| crystal | case | theory | remark | result |
|---|---|---|---|---|
| C solute at the Σ13 (31-40)/[0001] symmetrical tilt grain boundary of hcp Ru | replacing Ru at the most compressed boundary site, coverage of one solute atom per 0.83 nm² | DFT-r2SCAN | this method missed its lab check | energy change on moving the solute from an interstitial site in bulk Ru to the segregation site 0.36 eV |
| H at the coincidence interface of Ru(0001) with two sheets of graphene | 1 solute per 0.82 nm², 13:16 surface-cell coincidence, twist 13.9°, graphene strain -1% and -1% | RPBE+D4 | not checked against measurements; an idealized interface, with no sites tried inside the graphene | min E_seg vs. interstitial solute in bulk Ru (E_seg < 0: segregation favored) -0.35 eV |
| O at the coincidence interface of Ru(0001) with Ti(0001) | one solute atom per 1.01 nm², matched at 16:13 surface cells, rotated by 13.9°, Ti strained by 2.2% and 2.2% | DFT-r2SCAN | not checked against measurements; an idealized interface, with no sites tried inside the Ti; a lower structure may exist | min E_seg vs. interstitial solute in bulk Ru (E_seg < 0: segregation favored) -6.03 eV |